Simulation summary

At the PBE level, orthorhombic C1 N2 Ti3 in Immm shows a volume per atom of 9.8 Å3/atom.

At the PBE level, Sn substituting for In in Zn3InGaO6 in R3m (1 in 4) (remark: doubtful: it includes the strain energy of another functional's geometry) shows a substitution energy E_sub of 0.21 eV.